{"formula": "GaAl₄N₅", "sg": "Immm", "case": "uniaxial strain ε = +3% along [010]", "xc": "DFT-PBEsol", "lowest optical phonon frequency at Γ (imaginary shown as negative) [1/cm]": 176.4, "orientation-averaged phonon thermal conductivity at 300 K [W/(m K)]": 22.40, "average κL at 300 K (isotopically pure) [W/(m K)]": 22.50}
{"formula": "MgGe₂HgTe₄", "sg": "P2/m", "xc": "DFT-PBEsol", "crystal density [g/cc]": 6.985, "mean nearest-neighbour distance [angstrom]": 2.934, "lattice parameter a [angstrom]": 7.270, "unit cell dimension b [angstrom]": 4.194, "lattice constant c [angstrom]": 7.329, "conventional-cell β [degrees]": 110.5}
{"formula": "Sc₄S₃O₅", "sg": "Cm", "xc": "SevenNet-0 (machine-learned potential)", "Debye temperature from elastic constants [K]": 386.4}
{"formula": "Sr₃Ag₂Cd₂P₄", "sg": "P3̄m1", "xc": "DFT-HSE06", "lowest optical phonon frequency at Γ (imaginary shown as negative) [1/cm]": 48.35}
{"formula": "PtAlSi", "sg": "F4̄3m", "xc": "DFT (LDA)", "formation enthalpy [eV/atom]": -0.78}
{"formula": "YTeCl", "sg": "P4/nmm", "xc": "DFT-PBEsol", "conduction-band effective mass [m_0]": 0.38}
{"formula": "BeZn₄S₃Te₂", "sg": "R3m", "xc": "DFT-r2SCAN", "atomic volume [Å³/atom]": 22.0}
{"formula": "CdTe", "case": "+4.5% shear, axes [001] and [110]", "xc": "optB88-vdW", "theoretical direct band gap [eV]": 0.380, "measured": "unstrained CdTe (β, F-43m): band gap 1.44 eV (300 K)"}
{"formula": "Ag₂Au", "sg": "I4/mmm", "case": "in the Pd₂Au lattice", "xc": "DFT-HSE06", "theoretical bandgap energy [eV]": 0.00}
{"formula": "K₂CdSiSe₄", "sg": "I4̄", "xc": "DFT-PBEsol", "stiffness matrix element C11 [GPa]": 54.23, "stiffness matrix element C12 [GPa]": 20.00, "stiffness matrix element C13 [GPa]": 18.41, "stiffness matrix element C33 [GPa]": 21.91, "stiffness matrix element C44 [GPa]": 10.59}
{"formula": "delafossite CoPdO2", "sg": "R-3m", "xc": "DFT-PBEsol", "formation enthalpy [eV/atom]": -0.91}
{"formula": "GaN", "case": "biaxially strained by +3% in the (112̄0) plane", "xc": "DFT-r2SCAN", "static dielectric constant": 10.7, "measured": "unstrained GaN (P63mc): static permittivity 9 (300 K)"}